{"compound": "3C-gallium(III) phosphide", "system": "substitutional Pt on the Ga site, global-minimum configuration found for each charge state", "method": "HSE06 hybrid DFT", "remark": "the spin is unsure; not checked against measurements", "transition level ε(+/0) measured from the VBM [eV]": 0.29, "pressure dependence of the (+1/0) level above EV, d(ET − EV)/dP [meV/GPa]": 2, "pressure coefficient of the depth of the (+1/0) charge transition level below the conduction band edge [meV/GPa]": -22}